At the r2SCAN+U level, CrVO₃ (#148) shows an oxygen evolution overpotential η of 0.55 V, a Gibbs free energy change for converting adsorbed OH to adsorbed O of 1.08 eV and a ΔG_OH* of 0.29 eV.
At the r2SCAN+U level, trirutile Cr₂MoO₆ shows an oxygen evolution overpotential η of 0.35 V, a Gibbs free energy change for converting adsorbed OH to adsorbed O of 1.32 eV, a ΔG_OH* of 1.10 eV and an unsigned offset of the step free energy ΔG(OH → O) from 1.6 eV of 0.28 eV.
According to r2SCAN+U, NiCoO2 (R-3m) has an oxygen evolution overpotential η of 0.59 V, a Gibbs free energy change for converting adsorbed OH to adsorbed O of 1.82 eV and a ΔG_OH* of 1.43 eV.
At the r2SCAN+U level, V4O9 (Pbcn) (face: (1 1 0)) shows an oxygen evolution overpotential η of 1.73 V, a Gibbs free energy change for converting adsorbed OH to adsorbed O of 0.62 eV and a ΔG_OH* of -0.09 eV.
According to DFT (r2SCAN), AgMg₁₅O₁₆ (#139) (face: (1 0 0)) has an oxygen evolution overpotential η of 0.94 V, a Gibbs free energy change for converting adsorbed OH to adsorbed O of 1.93 eV and a ΔG_OH* of 2.17 eV.
At the DFT (r2SCAN) level, double perovskite strontium nickel tungstate (#87) shows an oxygen evolution overpotential η of 0.89 V, a Gibbs free energy change for converting adsorbed OH to adsorbed O of 2.12 eV, a ΔG_OH* of 0.40 eV and an unsigned offset of the step free energy ΔG(OH → O) from 1.6 eV of 0.52 eV.
According to DFT (r2SCAN), inverse trirutile Cr₂WO₆ has an oxygen evolution overpotential η of 0.76 V, a Gibbs free energy change for converting adsorbed OH to adsorbed O of 1.06 eV, a ΔG_OH* of 0.78 eV and an unsigned offset of the step free energy ΔG(OH → O) from 1.6 eV of 0.54 eV.
According to DFT (r2SCAN), MnAsO4 (P21/c) has an oxygen evolution overpotential η of 0.77 V, a Gibbs free energy change for converting adsorbed OH to adsorbed O of 2.00 eV, a ΔG_OH* of 1.26 eV and an unsigned offset of the step free energy ΔG(OH → O) from 1.6 eV of 0.40 eV.
According to r2SCAN+U, CrMoO4 (I41md) has an oxygen evolution overpotential η of 0.32 V, a Gibbs free energy change for converting adsorbed OH to adsorbed O of 1.55 eV, a ΔG_OH* of 0.72 eV and an unsigned offset of the step free energy ΔG(OH → O) from 1.6 eV of 0.05 eV.
At the DFT (r2SCAN) level, ilmenite-type MnVO₃ (#2) shows an oxygen evolution overpotential η of 0.59 V, a Gibbs free energy change for converting adsorbed OH to adsorbed O of 1.52 eV and a ΔG_OH* of 0.12 eV.
At the r2SCAN+U level, FeCr(PO₄)₂ (#12) shows an oxygen evolution overpotential η of 0.58 V, a Gibbs free energy change for converting adsorbed OH to adsorbed O of 1.03 eV, a ΔG_OH* of 1.12 eV and an unsigned offset of the step free energy ΔG(OH → O) from 1.6 eV of 0.57 eV.
At the r2SCAN+U level, NiCr2O4 (Imma) shows an oxygen evolution overpotential η of 0.78 V, a Gibbs free energy change for converting adsorbed OH to adsorbed O of 2.01 eV and a ΔG_OH* of 0.63 eV.